Simulation summary

1. Cl3 Ni1 Tl1 in P6_3/mmc, No. 194: r2SCAN+rVV10 bulk elastic modulus 39 GPa
2. FeSiO2(OH)2 in Pm: r2SCAN+U bulk elastic modulus 155 GPa
3. Li3TaS4 in Pmn21: DFT-r2SCAN bulk elastic modulus 21 GPa
4. Ag1 Cl6 Pb1 U1 in P-3, No. 147: r2SCAN+rVV10 bulk elastic modulus 48 GPa
5. Cl5 Dy3 O6 Si2 in C2/m, No. 12: r2SCAN+rVV10 bulk elastic modulus 62 GPa
6. ZrCo2Si4 in Cmcm: DFT-PBE bulk elastic modulus 169 GPa
7. B33 TiNi: DFT-r2SCAN bulk elastic modulus 168 GPa; vs measured: TiNi (phase not stated): bulk modulus 140 GPa
8. RbNaSi2H6 in Cm: DFT-r2SCAN bulk elastic modulus 10 GPa
9. LaEuSi4 in I-4m2: DFT-r2SCAN bulk elastic modulus 73 GPa
10. As1 La4 Te3 in P6_3/mmc, No. 194: DFT-r2SCAN bulk elastic modulus 60 GPa
11. K2 Mg1 Ni3 O8 in C2/m, No. 12: r2SCAN+rVV10 bulk elastic modulus 94 GPa
12. Cl3 O3 Tl1 Y2 in P-3m1, No. 164: r2SCAN+rVV10 bulk elastic modulus 42 GPa